Simulation summary

Calculations on the product-side complex on the gas-phase silylation pathway from MoCl4 + Si2Cl6 to Mo(SiCl3)Cl3 + SiCl4 (triplet electronic state) with ωB97X-D3(BJ) yield a length of the Mo–Cl bond that is cleaved in the reaction of 4.26 Å, a Mayer bond order (MBO) of the Mo–Cl bond cleaved during the reaction of 0.00, an interatomic distance for the Si–Si bond that undergoes cleavage of 5.41 Å, a Mayer index for the Si–Si bond that undergoes scission of 0.00, a Mo-Si bond distance (bond that forms during the reaction) of 2.43 Å and a Mo-Si Mayer bond order (bond formed by the reaction) of 1.02.

With ωB97X-D3(BJ), we obtain for an intermediate of the gas-phase ligand exchange MoCp2Cl2 + Al(CH3)3 → Mo(CH3)Cp2Cl + Al(CH3)2Cl (singlet, whose only reacting bonds are the old Al-C and the new Al-Cl, off the path) (remark: spin-contaminated) a length of the Mo–Cl bond that is cleaved in the reaction of 4.72 Å, a Mayer bond order (MBO) of the Mo–Cl bond cleaved during the reaction of 0.00, a length of the Al–C bond that is cleaved in the reaction of 2.01 Å, a Mayer bond order (MBO) of the Al–C bond cleaved during the reaction of 0.91, a Mo-C bond distance (bond that forms during the reaction) of 4.71 Å and a Mo-C Mayer bond order (bond formed by the reaction) of 0.00.

Calculations on MoO(CH3O)3Cl + CH3OH → MoO(CH3O)4 + HCl (gas-phase protonolysis) with ωB97X-D3(BJ) yield a distance between the Mo and Cl atoms of the reacting bond in the first reactant of 2.35 Å, a Mo–Cl Mayer bond order in the first reactant (reacting bond) of 0.90, a net charge on the Mo atom in reactant 1 by Hirshfeld partitioning of 0.95 e, a length of the hydrogen–oxygen bond that reacts in the second reactant of 0.96 Å and a Mayer bond index for the H-O bond that reacts in the second reactant of 0.98.

Calculations on the insertion MoCl4(g) + SiHCl(g) → Mo(SiHCl2)Cl3(g) with ωB97X-D3(BJ) yield a distance between the Mo and Cl atoms of the reacting bond in the first reactant of 2.22 Å, a Mo–Cl Mayer bond order in the first reactant (reacting bond) of 1.12 and a net charge on the Mo atom in reactant 1 by Hirshfeld partitioning of 0.61 e.

With ωB97X-D3(BJ), we obtain for MoOCl3I + HI → MoOCl2I2 + HCl (gas-phase protonolysis) a distance between the Mo and Cl atoms of the reacting bond in the first reactant of 2.27 Å, a Mo–Cl Mayer bond order in the first reactant (reacting bond) of 1.07, a net charge on the Mo atom in reactant 1 by Hirshfeld partitioning of 0.76 e, a length of the hydrogen–iodine bond that reacts in the second reactant of 1.61 Å and a Mayer bond index for the H-I bond that reacts in the second reactant of 0.99.

Calculations on the formation of Mo(N(CH3)2)Cl4 and Al(N(CH3)2)2Cl from MoCl5 and Al(N(CH3)2)3 via gas-phase ligand exchange with ωB97X-D3(BJ) yield a distance between the Mo and Cl atoms of the reacting bond in the first reactant of 2.28 Å, a Mo–Cl Mayer bond order in the first reactant (reacting bond) of 1.13, a net charge on the Mo atom in reactant 1 by Hirshfeld partitioning of 0.65 e, a length of the aluminum–nitrogen bond that reacts in the second reactant of 1.78 Å, a Mayer bond index for the Al-N bond that reacts in the second reactant of 1.11 and a Hirshfeld charge on Al in the second reactant of 0.58 e.

With ωB97X-D3(BJ), we obtain for an intermediate of the gas-phase ligand exchange MoOCl3 + Al(N(CH3)2)3 → MoO(N(CH3)2)Cl2 + Al(N(CH3)2)2Cl (doublet, with both the old and the new bonds) a length of the Mo–Cl bond that is cleaved in the reaction of 2.47 Å, a Mayer bond order (MBO) of the Mo–Cl bond cleaved during the reaction of 0.68, a length of the Al–N bond that is cleaved in the reaction of 1.96 Å, a Mayer bond order (MBO) of the Al–N bond cleaved during the reaction of 0.57, a Mo-N bond distance (bond that forms during the reaction) of 2.11 Å and a Mo-N Mayer bond order (bond formed by the reaction) of 0.65.

With ωB97X-D3(BJ), we obtain for MoCl4 + HBr → MoBrCl3 + HCl (gas-phase protonolysis) a distance between the Mo and Cl atoms of the reacting bond in the first reactant of 2.22 Å, a Mo–Cl Mayer bond order in the first reactant (reacting bond) of 1.12, a net charge on the Mo atom in reactant 1 by Hirshfeld partitioning of 0.61 e, a length of the hydrogen–bromine bond that reacts in the second reactant of 1.42 Å and a Mayer bond index for the H-Br bond that reacts in the second reactant of 0.99.